MACE-MPA-0 (machine-learned potential) predicts that a 2D sheet of Sn$_{3}$GeS$_{4}$ has a mixing enthalpy ΔH$_{mix}$ with respect to GeS and SnS in the same 2D structure of -5.890 meV atom⁻¹.